Simulation summary

Calculations on the (11-20) surface plane of rhombohedral Li2 O11 Ta4 (space group R-3c) with DFT-r2SCAN yield a surface energy per unit area of 1.10 J m-2.
With DFT-r2SCAN, we obtain for the (001) surface plane of triclinic Ge1 Hg3 Mg8 S12 (space group P1) a surface energy per unit area of 0.34 J m-2.
Calculations on the (31-1) surface of Cs2Bi4Se7 (space group P21/m) with DFT-r2SCAN yield a surface energy per unit area of 0.25 J m-2.
With DFT-r2SCAN, we obtain for the (101) surface plane of tetragonal Ag1 Cd1 Cu1 Se4 Sn1 (space group I-4) a surface energy per unit area of 0.35 J m-2.
With DFT-r2SCAN, we obtain for the (11-1) surface plane of triclinic P4 Ru1 Si4 (space group P1) a surface energy per unit area of 1.37 J m-2.
With DFT-r2SCAN, we obtain for the (10-14) surface plane of rhombohedral Al1 Mg1 O4 Sc1 (space group R3m) (remark: may be polar) a surface energy per unit area of 1.66 J m-2.
Calculations on the (0001) surface plane of rhombohedral Er1 Te2 Tl1 (space group R-3m) with r2SCAN+rVV10 (remark: may be polar) yield a surface energy per unit area of 0.72 J m-2.
With DFT-r2SCAN, we obtain for the (001) surface of Bi2(SeO3)3 (space group Pnma) a surface energy per unit area of 0.24 J m-2.
With DFT-r2SCAN, we obtain for the (101) surface of PdSe (space group P42/mbc) a surface energy per unit area of 0.76 J m-2.
With r2SCAN+rVV10, we obtain for the (010) surface plane of triclinic F5 Rb1 Sb1 (space group P1) a surface energy per unit area of 0.27 J m-2.
With DFT-r2SCAN, we obtain for the (110) surface plane of cubic Al1 Au1 Zn1 (space group F-43m) a surface energy per unit area of 1.11 J m-2.
With DFT-r2SCAN, we obtain for the (10-10) surface plane of hexagonal Rh2 Sn2 Zn3 (space group P6₃/mmc) a surface energy per unit area of 1.09 J m-2.
With DFT-r2SCAN, we obtain for the (011) surface plane of monoclinic Cu2 Ge1 Hg1 S4 (space group Pc) (remark: may be polar) a surface energy per unit area of 0.28 J m-2.
With r2SCAN+rVV10, we obtain for the (112) surface plane of tetragonal copper zinc tin sulfide (space group I-4) (remark: may be polar) a surface energy per unit area of 0.67 J m-2.
Calculations on the (210) surface plane of triclinic Cd7 Mg8 Se12 Sr1 Te4 (space group P1) with DFT-r2SCAN yield a surface energy per unit area of 0.40 J m-2.
With DFT-r2SCAN, we obtain for the (01-15) surface plane of rhombohedral Li3 Sc5 Te8 (space group R-3m) a surface energy per unit area of 0.50 J m-2.
Calculations on the (51-2) surface of CuMgInTe3 (space group Cm) with r2SCAN+rVV10 yield a surface energy per unit area of 0.47 J m-2.
Calculations on the (10-12) surface plane of trigonal Ge3 Ta1 Ti4 (space group P-31m) with DFT-r2SCAN yield a surface energy per unit area of 2.00 J m-2.
With DFT-r2SCAN, we obtain for the (010) surface plane of orthorhombic Li1 Nb2 O4 (space group Pnnm) a surface energy per unit area of 0.43 J m-2.
Calculations on the (10-12) surface plane of hexagonal B1 Pr1 Pt4 (space group P6/mmm) with DFT-r2SCAN yield a surface energy per unit area of 1.59 J m-2.
Calculations on the (100) surface of Ti6Ga2C (space group P4/mmm) with DFT-r2SCAN yield a surface energy per unit area of 1.90 J m-2.
With r2SCAN+rVV10, we obtain for the (21-30) surface of CaNi3Al2 (space group P6/mmm) (no spin) a surface energy per unit area of 1.92 J m-2.
Calculations on the (01-12) surface plane of rhombohedral As1 B24 Ti11 (space group R-3m) with DFT-r2SCAN yield a surface energy per unit area of 2.81 J m-2.
With DFT-r2SCAN, we obtain for the (001) surface plane of orthorhombic Al1 Mn1 Y1 (space group Imma) a surface energy per unit area of 1.49 J m-2.